First-principles data

1. monoclinic Ag2ZnGeTe4 [Pc, monoclinic]: AMSET without the carriers' screening of phonons (r²SCAN's bands fitted to HSE06's, with spin-orbit coupling) mobility of electrons at 300 K by AMSET 319 cm²/(V s), peak power factor with electrons at 300 K by AMSET 12.8 μW/(cm K²), Seebeck coefficient with 10¹⁹ electrons per cm³ at 300 K by AMSET -214 μV/K, peak figure of merit with electrons at 300 K for an assumed lattice 0.33, mobility of electrons at 300 K by AMSET along the second-best axis 322 cm²/(V s), rate at which polar phonons scatter electrons in the pure crystal at 300 K 15.4 per ps
2. rhombohedral TlInSe2 [R-3m, rhombohedral]: AMSET without the carriers' screening of phonons (r²SCAN's bands fitted to HSE06's, with spin-orbit coupling) mobility of electrons at 300 K by AMSET 122 cm²/(V s), peak power factor with electrons at 300 K by AMSET 8.9 μW/(cm K²), Seebeck coefficient with 10¹⁹ electrons per cm³ at 300 K by AMSET -202 μV/K, peak figure of merit with electrons at 300 K for an assumed lattice 0.20, mobility of electrons at 300 K by AMSET along the second-best axis 99 cm²/(V s), rate at which polar phonons scatter electrons in the pure crystal at 300 K 72.0 per ps [lab value: TlInSe2 (I4/mcm): electron mobility = 225 cm²/(V s)]
3. α-TiNBr, temperature: 300, bands: hse06, carriers: electrons, doping: 19: AMSET (r²SCAN's bands fitted to HSE06's, without spin-orbit coupling) mobility of electrons at 300 K by AMSET 154 cm²/(V s), mobility of electrons at 300 K by AMSET along the second-best axis 189 cm²/(V s), share of polar phonons in the pure crystal's scattering of electrons at 300 K 93 %, rate at which polar phonons scatter electrons in the pure crystal at 300 K 22.5 per ps, mobility with 10¹⁹ electrons per cm³ at 300 K by AMSET 111 cm²/(V s), conductivity with 10¹⁹ electrons per cm³ at 300 K by AMSET 177 S/cm
4. LN-type ZnSnO3, temperature: 300, bands: hse06, carriers: electrons, doping: 19: AMSET (r²SCAN's bands fitted to HSE06's, with spin-orbit coupling) mobility of electrons at 300 K by AMSET 184 cm²/(V s), mobility of electrons at 300 K by AMSET along the second-best axis 185 cm²/(V s), share of polar phonons in the pure crystal's scattering of electrons at 300 K 94 %, rate at which polar phonons scatter electrons in the pure crystal at 300 K 37.0 per ps, mobility with 10¹⁹ electrons per cm³ at 300 K by AMSET 173 cm²/(V s), conductivity with 10¹⁹ electrons per cm³ at 300 K by AMSET 276 S/cm [lab value: ZnSnO3 (amorphous): electron mobility = 30 cm²/(V s) (film, equal parts ZnO and SnO2)]
5. TiFeRhAl [F-43m], temperature: 300, bands: hse06, carriers: electrons, doping: 19: AMSET without the carriers' screening of phonons (r²SCAN's bands fitted to HSE06's, with spin-orbit coupling) mobility of electrons at 300 K by AMSET 130 cm²/(V s), mobility of electrons at 300 K by AMSET along the second-best axis 130 cm²/(V s), share of polar phonons in the pure crystal's scattering of electrons at 300 K 72 %, rate at which polar phonons scatter electrons in the pure crystal at 300 K 10.0 per ps, mobility with 10¹⁹ electrons per cm³ at 300 K by AMSET 92 cm²/(V s), conductivity with 10¹⁹ electrons per cm³ at 300 K by AMSET 147 S/cm
6. triclinic LaIr4Sn2GeSb9 [P1, triclinic], temperature: 300, bands: hse06, carriers: electrons, doping: 19: AMSET without the carriers' screening of phonons (r²SCAN's bands fitted to HSE06's, with spin-orbit coupling) mobility of electrons at 300 K by AMSET 44 cm²/(V s), mobility of electrons at 300 K by AMSET along the second-best axis 44 cm²/(V s), share of polar phonons in the pure crystal's scattering of electrons at 300 K 95 %, rate at which polar phonons scatter electrons in the pure crystal at 300 K 57.0 per ps, mobility with 10¹⁹ electrons per cm³ at 300 K by AMSET 39 cm²/(V s), conductivity with 10¹⁹ electrons per cm³ at 300 K by AMSET 62 S/cm
7. trigonal Ge4SbTe4 [P3m1, trigonal], temperature: 300, bands: hse06, carriers: electrons, doping: 19: AMSET without the carriers' screening of phonons (r²SCAN's bands fitted to HSE06's, with spin-orbit coupling) mobility of electrons at 300 K by AMSET 526 cm²/(V s), mobility of electrons at 300 K by AMSET along the second-best axis 364 cm²/(V s), share of polar phonons in the pure crystal's scattering of electrons at 300 K 65 %, rate at which polar phonons scatter electrons in the pure crystal at 300 K 12.5 per ps, mobility with 10¹⁹ electrons per cm³ at 300 K by AMSET 424 cm²/(V s), conductivity with 10¹⁹ electrons per cm³ at 300 K by AMSET 679 S/cm
8. Cu2HgSiTeS3 [Cm]: AMSET without the carriers' screening of phonons (r²SCAN's bands fitted to HSE06's, with spin-orbit coupling) mobility of electrons at 300 K by AMSET 153 cm²/(V s), peak power factor with electrons at 300 K by AMSET 4.9 μW/(cm K²), Seebeck coefficient with 10¹⁹ electrons per cm³ at 300 K by AMSET -150 μV/K, peak figure of merit with electrons at 300 K for an assumed lattice 0.11, mobility of electrons at 300 K by AMSET along the second-best axis 145 cm²/(V s), rate at which polar phonons scatter electrons in the pure crystal at 300 K 49.4 per ps
9. tetragonal Al2Te5 [I4/m, tetragonal], temperature: 300, bands: hse06, carriers: electrons, doping: 19: AMSET without the carriers' screening of phonons (r²SCAN's bands fitted to HSE06's, with spin-orbit coupling) mobility of electrons at 300 K by AMSET 66 cm²/(V s), mobility of electrons at 300 K by AMSET along the second-best axis 75 cm²/(V s), share of polar phonons in the pure crystal's scattering of electrons at 300 K 97 %, rate at which polar phonons scatter electrons in the pure crystal at 300 K 45.3 per ps, mobility with 10¹⁹ electrons per cm³ at 300 K by AMSET 48 cm²/(V s), conductivity with 10¹⁹ electrons per cm³ at 300 K by AMSET 76 S/cm
10. tetragonal Hf3Co2Cu2Sb4 [P-4m2, tetragonal], temperature: 300, bands: hse06, carriers: electrons, doping: 19: AMSET without the carriers' screening of phonons (r²SCAN's bands fitted to HSE06's, with spin-orbit coupling) mobility of electrons at 300 K by AMSET 318 cm²/(V s), mobility of electrons at 300 K by AMSET along the second-best axis 461 cm²/(V s), share of polar phonons in the pure crystal's scattering of electrons at 300 K 99 %, rate at which polar phonons scatter electrons in the pure crystal at 300 K 11.1 per ps, mobility with 10¹⁹ electrons per cm³ at 300 K by AMSET 162 cm²/(V s), conductivity with 10¹⁹ electrons per cm³ at 300 K by AMSET 260 S/cm